r2SCAN+D4 predicts that Ta2HfTe6 (space group C2/m, monoclinic) (remark: the magnetic order is undecided) has a net moment of 0.1 μB per atom.

r2SCAN gives ThY5N4 (space group C2/m, monoclinic) a net moment of 0.0 μB per atom.

r2SCAN+rVV10 gives InSm2Te (space group R-3m, rhombohedral) (remark: 4f moments left out) a net moment of 0.0 μB per atom.

r2SCAN predicts that Os2TaSc (space group Fm-3m, cubic) has a net moment of 0.0 μB per atom.

r2SCAN predicts that Li4F3 (space group R-3m, rhombohedral) has a net moment of 0.0 μB per atom.

r2SCAN0 predicts that VBi7Ag8F32 (space group I4/mmm, tetragonal) (remark: the magnetic order is undecided) has a net moment of 0.0 μB per atom.

r2SCAN+rVV10 gives AgAlTe2 (silver aluminium telluride) (space group I-42d, tetragonal) a net moment of 0.0 μB per atom.

r2SCAN+rVV10 predicts that I-Cu2WS4 (space group I-42m) has a net moment of 0.0 μB per atom.

r2SCAN gives Ag2PdSc (space group I4/mmm, tetragonal) a net moment of 0.0 μB per atom.

r2SCAN+rVV10 predicts that Sc3Tc (space group P63/mmc) has a net moment of 0.0 μB per atom.

r2SCAN gives ZnAg4Pd2 (space group I4/mmm, tetragonal) a net moment of 0.0 μB per atom.

r2SCAN+U predicts that Mg2As2O7 (magnesium diarsenate) (space group C2, monoclinic) has a net moment of 0.0 μB per atom.

r2SCAN predicts that Zn15CaSi8O40 (space group P1, triclinic) has a net moment of 0.0 μB per atom.

HSEsol predicts that MgCd3Se4 (space group P-43m) has a net moment of 0.0 μB per atom.

r2SCAN+rVV10 gives Sn2Tl2S5 (space group C2/c, monoclinic) a net moment of 0.0 μB per atom.

r2SCAN predicts that AlScSi (space group Cmcm, orthorhombic) has a net moment of 0.0 μB per atom.

r2SCAN predicts that Zn5Nb (space group Cmmm, orthorhombic) has a net moment of 0.0 μB per atom.

r2SCAN gives Cu2GaO5B ludwigite a net moment of 0.0 μB per atom.

HSE06 predicts that GaScZnO4 (space group Imma, orthorhombic) has a net moment of 0.0 μB per atom.

r2SCAN+rVV10 gives InBa3Na (space group Cmcm, orthorhombic) a net moment of 0.0 μB per atom.

HSE06 predicts that Ti7HfPb8O32 (space group Fmm2, orthorhombic) has a net moment of 0.0 μB per atom.

HSE06 predicts that VMg4O5 (space group I4/m, tetragonal) has a net moment of 0.0 μB per atom.

HSEsol gives Sc16MgGe7Se32 (space group P-43m, cubic) a net moment of 0.0 μB per atom.

r2SCAN+rVV10 gives Bi3Ca7O2 (space group Cmmm, orthorhombic) a net moment of 0.0 μB per atom.

r2SCAN gives perovskite calcium titanium oxide (space group Pnma, orthorhombic) a net moment of 0.0 μB per atom.

r2SCAN+rVV10 gives SnLiP (space group P63mc, hexagonal) a net moment of 0.0 μB per atom.

r2SCAN+rVV10 predicts that Ni5Nb2Te6 (space group P-1, triclinic) has a net moment of 0.0 μB per atom.

r2SCAN+rVV10 predicts that AuSb2 (space group Pa-3) has a net moment of 0.0 μB per atom.

r2SCAN predicts that PdLaNaO3 (space group P-1, triclinic) has a net moment of 0.0 μB per atom.

r2SCAN gives AgK3F6 (space group P21/c, monoclinic) (remark: the magnetic order is undecided) a net moment of 0.2 μB per atom.

r2SCAN predicts that Ag2S (silver(I) sulfide) (space group Cmcm, orthorhombic) has a net moment of 0.0 μB per atom.

r2SCAN+rVV10 gives Sc2S (space group P4/nmm, tetragonal) (remark: the magnetic order is undecided) a net moment of 0.0 μB per atom.